| compound | case | method | height h of Mg above the top atoms of the bare surface [Å] | distance of Mg from the ideal lattice position [Å] | nearest-neighbor Mg–Ni distance [Å] | nearest-neighbor Mg–Si distance [Å] | partial charge on Mg from Bader analysis [e] | maximal displacement magnitude among host atoms [Å] |
|---|---|---|---|---|---|---|---|---|
| substitutional Mg at the Si site 3.3 Å below the Ni/Si-terminated NiSi(010) surface | lattice parameters b < a < c | rev-vdW-DF2 | -3.23 | 0.19 | 2.46 | 2.75 | 1.49 | 0.32 |